DFT results

Within optB86b-vdW on r²SCAN geometries, Fe migration by the interstitial mechanism in MoN in Pnma (axes b < c < a) is found to have a μ(Fe) at the transition state of 0.32 Bohr magnetons.